First-principles data

Calculations on LaZn intermetallic (Pm-3m) (at 2 GPa) with GGA-PBEsol yield an electronic DOS in a window of about ±0.2 eV centered on the Fermi energy of 0.976 states/eV per atom, an average v_F of 4.485 10⁵ m/s, a shear modulus (VRH average) of 27.87 GPa, a VRH Young's modulus of 72.57 GPa, a stiffness matrix element C11 of 80.18 GPa and a stiffness matrix element C12 of 51.43 GPa.

Calculations on TiAgAl2 intermetallic (P-6m2) with GGA-PBEsol yield an electronic DOS in a window of about ±0.2 eV centered on the Fermi energy of 0.462 states/eV per atom, an average v_F of 3.944 10⁵ m/s, a shear modulus (VRH average) of 64.62 GPa, a VRH Young's modulus of 163.3 GPa, a stiffness matrix element C11 of 186.6 GPa and a stiffness matrix element C12 of 74.87 GPa.

With DFT-LDA, we obtain for TiTaCu2 intermetallic (P-6m2) an electronic DOS in a window of about ±0.2 eV centered on the Fermi energy of 1.031 states/eV per atom.

With GGA-PBE, we obtain for TaTiC (tantalum titanium carbide) (R3m) an electronic DOS in a window of about ±0.2 eV centered on the Fermi energy of 0.698 states/eV per atom and an average v_F of 3.493 10⁵ m/s.

With GGA-PBEsol, we obtain for InTe (indium telluride) (Fm-3m) (at 3 GPa) an electronic DOS in a window of about ±0.2 eV centered on the Fermi energy of 0.434 states/eV per atom and an average v_F of 10.63 10⁵ m/s.

Calculations on MoW2 intermetallic (I4/mmm) with SCAN yield an electronic DOS in a window of about ±0.2 eV centered on the Fermi energy of 0.456 states/eV per atom and an average v_F of 7.883 10⁵ m/s.

With r²SCAN, we obtain for D022 TaAl3 an electronic DOS in a window of about ±0.2 eV centered on the Fermi energy of 0.134 states/eV per atom, an intraband plasma frequency ω_p (isotropic average) of 1.949 eV, a ħω_p,ab of 1.930 eV, a Drude plasma frequency for light polarized along c of 1.986 eV, a direction-averaged ρλ of 52.03 10⁻¹⁶ Ω m² and an ab-plane ρ × λ of 58.85 10⁻¹⁶ Ω m².

With PBE+SOC, we obtain for TaHfCN (P4/mmm) an electronic DOS in a window of about ±0.2 eV centered on the Fermi energy of 0.316 states/eV per atom and an average v_F of 8.961 10⁵ m/s.

Calculations on CaSn2Ge2 (calcium tin germanide) (P-3m1) with GGA-PBEsol yield an electronic DOS in a window of about ±0.2 eV centered on the Fermi energy of 0.278 states/eV per atom, an intraband plasma frequency ω_p (isotropic average) of 4.248 eV, a ħω_p,ab of 4.753 eV, a Drude plasma frequency for light polarized along c of 2.992 eV, a direction-averaged ρλ of 22.59 10⁻¹⁶ Ω m² and an ab-plane ρ × λ of 19.11 10⁻¹⁶ Ω m².

Calculations on A15 Mo3Si (Pm-3n) with GGA-PBEsol yield an electronic DOS in a window of about ±0.2 eV centered on the Fermi energy of 0.490 states/eV per atom.

With PBE+D3(BJ), we obtain for SrZn2Sb2 (strontium zinc antimonide) (P-3m1) an electronic DOS in a window of about ±0.2 eV centered on the Fermi energy of 0.035 states/eV per atom.

Calculations on L21 YPd2Sn with GGA-PBEsol yield an electronic DOS in a window of about ±0.2 eV centered on the Fermi energy of 0.515 states/eV per atom and an average v_F of 5.129 10⁵ m/s.